An H atom (of a hydroxyl; nearest O at 0.988 and 2.61 Å; its O has Zn at 2.02 Å (which has 4 O), In at 2.19 Å (5 O), In at 2.35 Å (6 O); H at 1.46 Å) at two interstitial H from a split H2 (charge 0; as one H on metal and a hydroxyl; the metals nearest to either H are In at 1.8 Å, Zn at 2.3 Å, In at 2.6 Å, In at 2.8 Å and In at 3.2 Å) in amorphous oxide of In and Zn in the atomic ratio 5:1 was studied in r2SCAN (remark: such values missed their lab check, which had only other elements; a learned potential made the glass), where its ²H QCC (C_Q) equals 0.229 MHz and its EFG tensor asymmetry equals 0.03.

An H atom (of a hydroxyl; nearest O at 1.023 and 1.56 Å; its O has Ga at 1.98 Å (which has 4 O), Zn at 2.05 Å (4 O), In at 2.23 Å (6 O)) at interstitial H (charge +1; as a hydroxyl; nearest metals Zn at 2.4 Å, Ga at 2.5 Å, In at 2.6 Å, In at 2.8 Å and In at 2.9 Å) in amorphous mixed oxide of indium, gallium and zinc in the atomic proportions 4:1:1 was studied in LAK on r²SCAN geometries (remark: such values missed their lab check, which had only other elements; a learned potential made the glass), where its ²H QCC (C_Q) equals 0.139 MHz and its EFG tensor asymmetry equals 0.08.

Within r2SCAN, an H atom (neighbours Ga at 1.55 Å (which has 3 O); nearest O at 2.48 and 2.62 Å) at an O vacancy holding two H (charge 0; as two H on metals; the missing O was bonded to 2 Ga and 1 Zn; nearest metals Ga at 1.7 Å, Ga at 1.9 Å, Zn at 2.0 Å, Zn at 3.0 Å and Ga at 3.1 Å) in amorphous Ga-Zn oxide (Ga:Zn = 2:1) (remark: such values missed their lab check, which had only other elements; a learned potential made the glass) is found to have a ²H QCC (C_Q) of 0.076 MHz and an EFG tensor asymmetry of 0.18.

An H atom (neighbours In at 1.85 Å (which has 5 O), In at 2.05 Å (5 O), In at 2.13 Å (6 O); nearest O at 2.39 and 2.40 Å) at interstitial H (charge -1; as H on metal; nearest metals In at 1.8 Å, In at 2.0 Å, In at 2.1 Å, Ga at 3.2 Å and In at 3.5 Å) in amorphous In-Ga oxide (In:Ga = 2:1) was studied in LAK on r²SCAN geometries (remark: such values missed their lab check, which had only other elements; a learned potential made the glass; usually not the lowest form at this charge; the sign means little, as η is near 1), where its ²H QCC (C_Q) equals -0.046 MHz and its EFG tensor asymmetry equals 0.88.

Within r2SCAN, an H atom (of a hydroxyl; nearest O at 0.987 and 1.62 Å; its O has Ga at 1.88 Å (which has 3 O), Ga at 1.96 Å (5 O)) at interstitial H (charge -1; as a hydroxyl; nearest metals Zn at 2.4 Å, Ga at 2.5 Å, Ga at 2.5 Å, Ga at 2.6 Å and Zn at 3.3 Å) in amorphous mixed oxide of indium, gallium and zinc in the atomic proportions 2:1:3 (remark: such values missed their lab check, which had only other elements; a learned potential made the glass; metals trap two of the electrons, and in HSE06 such forms are almost never as stable as charge +1; includes a lasting rearrangement of the glass) is found to have a ²H QCC (C_Q) of 0.215 MHz and an EFG tensor asymmetry of 0.10.

An H atom (of a hydroxyl; nearest O at 0.974 and 2.35 Å; its O has Ga at 1.95 Å (which has 5 O), Ga at 1.99 Å (5 O)) at interstitial H (charge +1; as a hydroxyl; nearest metals Ga at 2.5 Å, Ga at 2.5 Å, Ga at 3.3 Å, Zn at 3.4 Å and Ga at 3.5 Å) in amorphous mixed oxide of indium, gallium and zinc in the atomic proportions 1:3:2 was studied in r2SCAN (remark: such values missed their lab check, which had only other elements; a learned potential made the glass), where its ²H QCC (C_Q) equals 0.274 MHz and its EFG tensor asymmetry equals 0.10.

Within r2SCAN, an H atom (neighbours Zn at 1.59 Å (which has 3 O), Ga at 2.14 Å (4 O); nearest O at 2.42 and 2.49 Å) at interstitial H (charge -1; as H on metal; nearest metals Zn at 1.6 Å, Ga at 2.1 Å, Ga at 2.4 Å, Zn at 3.0 Å and Zn at 3.1 Å) in amorphous oxide of Ga and Zn in the atomic ratio 1:1 (remark: such values missed their lab check, which had only other elements; a learned potential made the glass; usually not the lowest form at this charge) is found to have a ²H QCC (C_Q) of 0.069 MHz and an EFG tensor asymmetry of 0.20.

Within r2SCAN, an H atom (neighbours Ga at 1.67 Å (which has 4 O), In at 1.88 Å (4 O); nearest O at 2.36 and 2.43 Å) at interstitial H (charge -1; as H on metal; nearest metals Ga at 1.7 Å, In at 1.9 Å, Ga at 2.8 Å, Ga at 3.0 Å and Ga at 3.0 Å) in amorphous mixed oxide of indium, gallium and zinc in the atomic proportions 2:3:1 (remark: such values missed their lab check, which had only other elements; a learned potential made the glass; usually not the lowest form at this charge) is found to have a ²H QCC (C_Q) of 0.069 MHz and an EFG tensor asymmetry of 0.33.

An H atom (neighbours In at 1.99 Å (which has 5 O), In at 2.06 Å (5 O); nearest O at 2.58 and 2.63 Å) at interstitial H (charge -1; as H on metal; nearest metals In at 2.0 Å, In at 2.1 Å, In at 2.8 Å, In at 3.0 Å and Zn at 3.0 Å) in amorphous oxide of In and Zn in the atomic ratio 2:1 was studied in HSE06 on r²SCAN geometries (remark: such values missed their lab check, which had only other elements; a learned potential made the glass; usually not the lowest form at this charge; includes a lasting rearrangement of the glass), where its ²H QCC (C_Q) equals 0.046 MHz and its EFG tensor asymmetry equals 0.06.

An H atom (neighbours Zn at 1.60 Å (which has 3 O), In at 2.25 Å (4 O); nearest O at 2.68 and 2.77 Å) at an O vacancy holding one H (charge -1; as H on metal; the missing O was bonded to 2 In and 2 Zn; nearest metals Zn at 1.7 Å, In at 2.2 Å, Zn at 2.3 Å, In at 2.6 Å and Zn at 3.7 Å) in amorphous mixed oxide of indium, gallium and zinc in the atomic proportions 3:1:1 was studied in r2SCAN (remark: such values missed their lab check, which had only other elements; a learned potential made the glass; it may ionize in a larger cell; metals trap two of the electrons, and in HSE06 such forms are almost never as stable as charge +1), where its ²H QCC (C_Q) equals 0.072 MHz and its EFG tensor asymmetry equals 0.04.

An H atom (neighbours In at 1.84 Å (which has 4 O), In at 1.94 Å (5 O); nearest O at 2.70 and 2.71 Å; H at 2.29 Å) at an O vacancy holding two H (charge 0; as two H on metals; the missing O was bonded to 2 In and 2 Zn; nearest metals In at 2.1 Å, Zn at 2.3 Å, In at 2.4 Å, Zn at 2.6 Å and Zn at 3.7 Å) in amorphous mixed oxide of indium, gallium and zinc in the atomic proportions 5:1:3 was studied in HSE06 on r²SCAN geometries (remark: such values missed their lab check, which had only other elements; a learned potential made the glass), where its ²H QCC (C_Q) equals 0.065 MHz and its EFG tensor asymmetry equals 0.17.

An H atom (neighbours Ga at 1.66 Å (which has 5 O), Zn at 1.86 Å (5 O); nearest O at 2.46 and 2.52 Å) at an O vacancy holding two H (charge 0; as two H on metals; the missing O was bonded to 3 Ga and 1 Zn; nearest metals Ga at 1.7 Å, Ga at 2.0 Å, Ga at 2.4 Å, Zn at 2.7 Å and Ga at 3.5 Å) in amorphous In-Ga-Zn oxide (In:Ga:Zn = 1:4:1) was studied in r2SCAN (remark: such values missed their lab check, which had only other elements; a learned potential made the glass), where its ²H QCC (C_Q) equals 0.044 MHz and its EFG tensor asymmetry equals 0.71.

An H atom (neighbours In at 1.78 Å (which has 4 O); nearest O at 2.46 and 2.57 Å) at an O vacancy holding one H (charge -1; as H on metal; the missing O was bonded to 1 In, 1 Ga and 2 Zn; nearest metals Zn at 1.5 Å, Ga at 1.7 Å, Zn at 2.0 Å, In at 2.6 Å and Ga at 3.5 Å) in amorphous mixed oxide of indium, gallium and zinc in the atomic proportions 1:3:6 was studied in r2SCAN (remark: such values missed their lab check, which had only other elements; a learned potential made the glass; metals trap two of the electrons, and in HSE06 such forms are almost never as stable as charge +1), where its ²H QCC (C_Q) equals 0.053 MHz and its EFG tensor asymmetry equals 0.20.

An H atom (neighbours Ga at 1.71 Å (which has 3 O), Ga at 1.74 Å (3 O); nearest O at 2.56 and 2.68 Å) at an O vacancy holding one H (charge +1; as H on metal; the missing O was bonded to 3 Ga; nearest metals Ga at 1.8 Å, Ga at 1.9 Å, Ga at 2.5 Å, Zn at 3.4 Å and Zn at 3.6 Å) in amorphous oxide of Ga and Zn in the atomic ratio 1:2 was studied in HSE06 on r²SCAN geometries (remark: such values missed their lab check, which had only other elements; a learned potential made the glass; includes a lasting rearrangement of the glass), where its ²H QCC (C_Q) equals 0.072 MHz and its EFG tensor asymmetry equals 0.25.

Within r2SCAN, an H atom (neighbours Zn at 1.77 Å (which has 4 O), In at 1.85 Å (5 O); nearest O at 2.52 and 2.54 Å) at interstitial H (charge -1; as H on metal; nearest metals Zn at 1.8 Å, In at 1.8 Å, In at 2.7 Å, Zn at 3.3 Å and Zn at 3.3 Å) in amorphous mixed oxide of indium, gallium and zinc in the atomic proportions 3:2:1 (remark: such values missed their lab check, which had only other elements; a learned potential made the glass; usually not the lowest form at this charge) is found to have a ²H QCC (C_Q) of 0.057 MHz and an EFG tensor asymmetry of 0.33.

Within HSE06 on r²SCAN geometries, an H atom (of a hydroxyl; nearest O at 0.975 and 2.14 Å; its O has In at 2.15 Å (which has 5 O), In at 2.34 Å (6 O), In at 2.37 Å (6 O)) at interstitial H (charge -1; as a hydroxyl; nearest metals In at 2.5 Å, In at 2.5 Å, In at 2.8 Å, In at 3.0 Å and In at 3.3 Å) in amorphous oxide of In and Ga in the atomic ratio 3:1 (remark: such values missed their lab check, which had only other elements; a learned potential made the glass; it may ionize in a larger cell; metals trap two of the electrons, and in HSE06 such forms are almost never as stable as charge +1; includes a lasting rearrangement of the glass) is found to have a ²H QCC (C_Q) of 0.274 MHz and an EFG tensor asymmetry of 0.01.

An H atom (of a hydroxyl; nearest O at 0.971 and 1.90 Å; its O has Ga at 1.99 Å (which has 5 O), In at 2.29 Å (6 O)) at interstitial H (charge -1; as a hydroxyl; nearest metals Ga at 2.4 Å, In at 2.5 Å, In at 2.6 Å, Ga at 3.1 Å and In at 3.2 Å) in amorphous oxide of In and Ga in the atomic ratio 1:1 was studied in r2SCAN (remark: such values missed their lab check, which had only other elements; a learned potential made the glass; metals trap two of the electrons, and in HSE06 such forms are almost never as stable as charge +1; includes a lasting rearrangement of the glass), where its ²H QCC (C_Q) equals 0.274 MHz and its EFG tensor asymmetry equals 0.02.

Within r2SCAN, an H atom (neighbours Ga at 1.59 Å (which has 3 O), In at 2.18 Å (5 O); nearest O at 2.45 and 2.55 Å) at an O vacancy holding one H (charge -1; as H on metal; the missing O was bonded to 2 In and 1 Ga; nearest metals In at 1.8 Å, In at 1.8 Å, Ga at 2.1 Å, In at 3.1 Å and Ga at 3.2 Å) in amorphous In-Ga-Zn oxide (In:Ga:Zn = 4:2:3) (remark: such values missed their lab check, which had only other elements; a learned potential made the glass; it may ionize in a larger cell; metals trap two of the electrons, and in HSE06 such forms are almost never as stable as charge +1) is found to have a ²H QCC (C_Q) of 0.077 MHz and an EFG tensor asymmetry of 0.05.

Within r2SCAN, an H atom (neighbours In at 1.78 Å (which has 5 O); nearest O at 2.61 and 2.73 Å) at interstitial H (charge -1; as H on metal; nearest metals In at 1.8 Å, Zn at 2.7 Å, In at 2.8 Å, Zn at 2.9 Å and Zn at 2.9 Å) in amorphous oxide of In and Zn in the atomic ratio 1:5 (remark: such values missed their lab check, which had only other elements; a learned potential made the glass; usually not the lowest form at this charge; includes a lasting rearrangement of the glass) is found to have a ²H QCC (C_Q) of 0.047 MHz and an EFG tensor asymmetry of 0.04.

Within HSE06 on r²SCAN geometries, an H atom (neighbours In at 1.91 Å (which has 5 O), In at 2.08 Å (5 O); nearest O at 2.65 and 2.69 Å) at an O vacancy holding one H (charge +1; as H on metal; the missing O was bonded to 4 In; nearest metals In at 2.1 Å, In at 2.1 Å, In at 2.4 Å, In at 2.5 Å and In at 3.5 Å) in a-In2O3 (remark: such values missed their lab check, which had only other elements; a learned potential made the glass) is found to have a ²H QCC (C_Q) of 0.033 MHz and an EFG tensor asymmetry of 0.64.

Within r2SCAN, an H atom (neighbours Zn at 1.77 Å (which has 4 O), Zn at 1.78 Å (4 O); nearest O at 2.58 and 2.59 Å) at interstitial H (charge -1; as H on metal; nearest metals Zn at 1.8 Å, Zn at 1.8 Å, Zn at 2.6 Å, Zn at 2.8 Å and Zn at 2.8 Å) in amorphous Ga-Zn oxide (Ga:Zn = 1:5) (remark: such values missed their lab check, which had only other elements; a learned potential made the glass; usually not the lowest form at this charge) is found to have a ²H QCC (C_Q) of 0.051 MHz and an EFG tensor asymmetry of 0.10.

Within HSE06 on r²SCAN geometries, an H atom (neighbours Ga at 1.57 Å (which has 3 O); nearest O at 2.56 and 2.71 Å) at an O vacancy holding one H (charge -1; as H on metal; the missing O was bonded to 2 In, 1 Ga and 1 Zn; nearest metals In at 1.7 Å, Ga at 2.0 Å, In at 2.4 Å, Zn at 2.7 Å and Zn at 3.4 Å) in a-InGaZnO4 at a low density of 4.75 g/cm³ (remark: such values missed their lab check, which had only other elements; a learned potential made the glass; it may ionize in a larger cell; metals trap two of the electrons, and in HSE06 such forms are almost never as stable as charge +1) is found to have a ²H QCC (C_Q) of 0.067 MHz and an EFG tensor asymmetry of 0.11.

An H atom (neighbours Zn at 1.62 Å (which has 3 O), In at 2.12 Å (5 O), Zn at 2.21 Å (4 O); nearest O at 2.63 and 2.70 Å) at an O vacancy holding two H (charge 0; as two H on metals; the missing O was bonded to 2 In and 2 Zn; nearest metals Zn at 2.0 Å, In at 2.1 Å, Zn at 2.5 Å, In at 2.7 Å and In at 3.4 Å) in amorphous oxide of In and Zn in the atomic ratio 1:1 was studied in HSE06 on r²SCAN geometries (remark: such values missed their lab check, which had only other elements; a learned potential made the glass; the structure isn't a minimum in HSE06), where its ²H QCC (C_Q) equals 0.057 MHz and its EFG tensor asymmetry equals 0.12.

Within r2SCAN, an H atom (of a hydroxyl; nearest O at 0.972 and 2.17 Å; its O has Ga at 1.89 Å (which has 4 O), Ga at 1.92 Å (4 O)) at interstitial H (charge +1; as a hydroxyl; nearest metals Ga at 2.4 Å, Ga at 2.5 Å, Ga at 2.9 Å, Ga at 3.1 Å and Zn at 3.3 Å) in amorphous oxide of Ga and Zn in the atomic ratio 5:1 (remark: such values missed their lab check, which had only other elements; a learned potential made the glass) is found to have a ²H QCC (C_Q) of 0.276 MHz and an EFG tensor asymmetry of 0.09.

An H atom (of a hydroxyl; nearest O at 1.002 and 1.64 Å; its O has Ga at 1.84 Å (which has 4 O), In at 2.11 Å (6 O)) at an O vacancy holding two H (charge +2; as one H on metal and a hydroxyl; the missing O was bonded to 1 In, 1 Ga and 1 Zn; nearest metals Zn at 1.9 Å, Ga at 2.1 Å, In at 2.9 Å, Ga at 3.3 Å and Ga at 3.3 Å) in amorphous mixed oxide of indium, gallium and zinc in the atomic proportions 1:2:1 was studied in LAK on r²SCAN geometries (remark: such values missed their lab check, which had only other elements; a learned potential made the glass), where its ²H QCC (C_Q) equals 0.182 MHz and its EFG tensor asymmetry equals 0.14.

Within HSE06 on r²SCAN geometries, an H atom (neighbours Ga at 1.52 Å (which has 3 O); nearest O at 2.38 and 2.65 Å; H at 2.13 Å) at an O vacancy holding two H (charge 0; as two H on metals; the missing O was bonded to 3 Ga; nearest metals Ga at 1.9 Å, Ga at 1.9 Å, Ga at 2.1 Å, Ga at 3.1 Å and Ga at 3.6 Å) in amorphous oxide of In and Ga in the atomic ratio 1:5 (remark: such values missed their lab check, which had only other elements; a learned potential made the glass) is found to have a ²H QCC (C_Q) of 0.088 MHz and an EFG tensor asymmetry of 0.11.

An H atom (neighbours Ga at 1.60 Å (which has 3 O), In at 2.05 Å (5 O), Ga at 2.12 Å (4 O); nearest O at 2.47 and 2.47 Å) at an O vacancy holding one H (charge +1; as H on metal; the missing O was bonded to 1 In and 2 Ga; nearest metals Ga at 1.8 Å, Ga at 1.9 Å, In at 2.1 Å, Ga at 3.0 Å and Ga at 3.3 Å) in amorphous In-Ga oxide (In:Ga = 1:2) was studied in r2SCAN (remark: such values missed their lab check, which had only other elements; a learned potential made the glass), where its ²H QCC (C_Q) equals 0.075 MHz and its EFG tensor asymmetry equals 0.46.

An H atom (neighbours Zn at 1.66 Å (which has 3 O), In at 1.88 Å (5 O); nearest O at 2.83 and 2.86 Å) at an O vacancy holding two H (charge 0; as two H on metals; the missing O was bonded to 1 In and 2 Zn; nearest metals Zn at 2.0 Å, In at 2.0 Å, Zn at 2.3 Å, In at 3.2 Å and Ga at 3.5 Å) in amorphous In-Ga-Zn oxide (In:Ga:Zn = 3:1:2) was studied in r2SCAN (remark: such values missed their lab check, which had only other elements; a learned potential made the glass), where its ²H QCC (C_Q) equals 0.061 MHz and its EFG tensor asymmetry equals 0.39.

An H atom (neighbours Zn at 1.87 Å (which has 3 O), In at 1.97 Å (5 O), In at 2.18 Å (4 O); nearest O at 2.71 and 2.73 Å) at an O vacancy holding one H (charge +1; as H on metal; the missing O was bonded to 2 In and 1 Zn; nearest metals In at 2.0 Å, Zn at 2.1 Å, In at 2.1 Å, Zn at 2.9 Å and Ga at 3.6 Å) in amorphous In-Ga-Zn oxide (In:Ga:Zn = 2:1:2) was studied in LAK on r²SCAN geometries (remark: such values missed their lab check, which had only other elements; a learned potential made the glass; the sign means little, as η is near 1), where its ²H QCC (C_Q) equals 0.035 MHz and its EFG tensor asymmetry equals 0.96.

An H atom (neighbours In at 1.73 Å (which has 4 O); nearest O at 2.69 and 2.83 Å) at an O vacancy holding two H (charge 0; as two H on metals; the missing O was bonded to 3 In and 1 Ga; nearest metals Ga at 1.8 Å, In at 2.3 Å, In at 2.4 Å, In at 2.5 Å and In at 3.6 Å) in amorphous In-Ga-Zn oxide (In:Ga:Zn = 10:1:1) was studied in LAK on r²SCAN geometries (remark: such values missed their lab check, which had only other elements; a learned potential made the glass; includes a lasting rearrangement of the glass), where its ²H QCC (C_Q) equals 0.062 MHz and its EFG tensor asymmetry equals 0.02.

Within LAK on r²SCAN geometries, an H atom (neighbours Zn at 1.88 Å (which has 4 O), Zn at 1.90 Å (3 O), Zn at 1.97 Å (4 O); nearest O at 2.92 and 2.95 Å) at an O vacancy holding one H (charge +1; as H on metal; the missing O was bonded to 4 Zn; nearest metals Zn at 1.9 Å, Zn at 2.0 Å, Zn at 2.0 Å, Zn at 3.0 Å and Zn at 3.5 Å) in amorphous oxide of In and Zn in the atomic ratio 1:3 (remark: such values missed their lab check, which had only other elements; a learned potential made the glass) is found to have a ²H QCC (C_Q) of -0.029 MHz and an EFG tensor asymmetry of 0.66.

Within HSE06 on r²SCAN geometries, an H atom (of a hydroxyl; nearest O at 0.989 and 1.80 Å; its O has Zn at 2.10 Å (which has 4 O), Zn at 2.13 Å (4 O), In at 2.19 Å (5 O)) at interstitial H (charge -1; as a hydroxyl; nearest metals Zn at 2.5 Å, Zn at 2.6 Å, Ga at 2.7 Å, In at 2.9 Å and Zn at 3.0 Å) in amorphous mixed oxide of indium, gallium and zinc in the atomic proportions 1:1:2 (remark: such values missed their lab check, which had only other elements; a learned potential made the glass; metals trap two of the electrons, and in HSE06 such forms are almost never as stable as charge +1; includes a lasting rearrangement of the glass) is found to have a ²H QCC (C_Q) of 0.226 MHz and an EFG tensor asymmetry of 0.02.